Simulation summary

tetragonal Ag2 Ba1 F2 Se2 Sr1 (P4mm); r²SCAN; electron effective mass m* 0.34 m₀
tetragonal Ag1 Au6 Cr1 (P4/mmm); r²SCAN; plasma frequency ω_p 5.83 eV; rms band velocity at the Fermi level 9.11 ×10⁵ m/s; product of resistivity and mean free path 14.1 ×10⁻¹⁶ Ω m²; ω_p,min 5.59 eV; max. plasma freq. 5.95 eV; resistivity scaling figure of merit ρλ for the best axis 13.9 ×10⁻¹⁶ Ω m²